Calculations on orthorhombic ScFeC₂ (Amm2) with PBEsol yield a formation energy of -0.35 eV/atom.

Calculations on orthorhombic Rb₆O₂ClBr (Cmmm) with r²SCAN yield a formation energy of -1.51 eV/atom.